We ran r²SCAN with HSE06's shift on amorphous Ge35As26S39 (remark: a learned potential made the glass) and found that its RI at 1550 nm is 3.221. When Se-Ge-Te glass (32 at.% Ge and 10 at.% Te, balance Se) is calculated with r²SCAN with HSE06's shift (remark: a learned potential made the glass), the RI at 1550 nm is 2.644. We ran r²SCAN with HSE06's shift on Te-S-Sb glass (30 at.% S and 5 at.% Sb, balance Te) (remark: a learned potential made the glass) and found that its RI at 1550 nm is 4.358. When Ge-S-Te glass (39 at.% S and 17 at.% Te, balance Ge) is calculated with r²SCAN with HSE06's shift (remark: a learned potential made the glass), the RI at 1550 nm is 3.247.